Simulation summary

When the reaction AlH3(N(CH3)3)* → AlH2(N(CH3)3)* + H* on Ir(111) precovered with 6.8 Cl per nm² (1.03 nm² cell) is calculated with harmonic transition-state theory on optB88-vdW//rev-vdW-DF2 (remark: the same calculation in rev-vdW-DF2 missed its lab check on clean surfaces' barriers; an adsorbed state may be short-lived; it may split as it lands; the saddle has no imaginary mode on a rigid slab; may be too fast, as any rise to the separated fragments isn't counted), the log10 k_fwd (s⁻¹) at 200 °C is 10.8, the log10 k_fwd (s⁻¹) at 300 °C is 11.1 and the log10 k_fwd (s⁻¹) at 400 °C is 11.3. When the reaction Ru(acac)2(CO)2* → Ru(acac)(CO)2* + acac* on Ru(0001) precovered with 12.6 Si per nm² (1.59 nm² cell, acac: acetylacetonate) is calculated with harmonic transition-state theory on rev-vdW-DF2 (remark: this method missed its lab check on clean surfaces' barriers; the surface itself rearranges; an adsorbed state may be short-lived; the layer has a lower arrangement that the search missed; the search may have missed a lower arrangement of the layer; the path may rise further; only an estimate, as no saddle converged; may be too fast, as any rise to the separated fragments isn't counted), the log10 k_fwd (s⁻¹) at 200 °C is 3.8, the log10 k_fwd (s⁻¹) at 300 °C is 5.3 and the log10 k_fwd (s⁻¹) at 400 °C is 6.3.